Computed values

KTlPbO2 (No. 12); r²SCAN+rVV10; enthalpy of formation -1.20 eV/atom
CePtSi (No. 109); r²SCAN; enthalpy of formation -1.21 eV/atom
Hf2CoNi (Fm-3m); r²SCAN; enthalpy of formation -0.37 eV/atom
TiMoPd6 (No. 194); r²SCAN; enthalpy of formation -0.31 eV/atom
ScAuAl (No. 190); r²SCAN; enthalpy of formation -0.83 eV/atom
RbLuCl4 (No. 13); r²SCAN+rVV10; enthalpy of formation -2.52 eV/atom
aluminium tungstate (No. 155); r²SCAN; enthalpy of formation -2.55 eV/atom
NiPdF6 (No. 225); r²SCAN+U; enthalpy of formation -1.71 eV/atom
sodium bismuth disulfide (No. 166); HSE06+D3; enthalpy of formation -0.87 eV/atom
WB3P5 (P3m1); r²SCAN; enthalpy of formation -0.43 eV/atom
Ba2HfSnO6 (I4/mmm); r²SCAN; enthalpy of formation -3.08 eV/atom
Lu4Mn (No. 164); r²SCAN; enthalpy of formation 0.12 eV/atom
KNaSO4 (No. 9); HSE; enthalpy of formation -1.90 eV/atom
La4O5 (No. 164); r²SCAN; enthalpy of formation -3.38 eV/atom
BiCmBr6 (No. 146); HSE06+D3; enthalpy of formation -1.25 eV/atom
Ba2NdRuO6 (No. 12); r²SCAN; enthalpy of formation -2.65 eV/atom
Y8P3I8 (No. 166); r²SCAN+rVV10; enthalpy of formation -1.61 eV/atom
Ni2MnF6 (No. 136); r²SCAN+U+rVV10; enthalpy of formation -2.51 eV/atom
LuYNCl3 (P21/m); HSE; enthalpy of formation -2.25 eV/atom
TaAl3B5 (No. 164); GGA-PBE; enthalpy of formation -0.21 eV/atom
TlVMo3S8 (P63/mmc); r²SCAN+rVV10; enthalpy of formation -0.96 eV/atom
Fe4AlCr3O12 (No. 155); r²SCAN+U; enthalpy of formation -2.16 eV/atom
TaVMn (No. 74); GGA-PBEsol; enthalpy of formation -0.23 eV/atom
NaC8 (No. 10); r²SCAN+rVV10; enthalpy of formation 0.03 eV/atom